First-principles data

r²SCAN+rVV10 run on amorphous HfO2 with 6.7 OH/nm², reaction [C5H7O2]* + MoCl5 → Cl* + [C5H7O2]MoCl4* at a full inhibitor layer of acetylacetone (enol) (bound by Hacac + OH* → C5H7O2* + H2O; 3.3 per nm²), cell footprint 1.19 nm² (remark: one patch of a glass that a learned potential made) finished: Bader charge of the reacting O atom at the transition state = -1.22 e, Bader charge of the reacting Mo atom at the transition state = 2.05 e, Bader charge of the reacting Cl atom at the transition state = -0.70 e